First-principles data

According to r2SCAN+rVV10, the etch step (*O)3SiF + HF(g) + NH3(g) → (*O)2SiF2 + *OH + NH3(g) (HF breaking the Si-O back bond, with NH3 as the proton's relay) on amorphous SiO2 with 1.4 free OH per nm² (at the Si that starts bonded to F at 1.58, O at 1.63, O at 1.63 and O at 1.65 Å, whose 1.65 Å bond breaks, 1.45 nm² cell) (remark: not checked against measurements; one patch of a glass that a learned potential made; one site of one small amorphous model; the surface is metastable, as it has a lower form) has an E_coads (both molecules before reaction, negative when bound) of -1.32 eV, a ΣE(isolated products) − ΣE(isolated reactants) of -2.12 eV, a rxn energy (sep. reactants → sep. products, best site found) of -2.17 eV, a reaction energy from separated reactants to adsorbed products of -2.72 eV and an E_des of the gaseous product of 0.60 eV.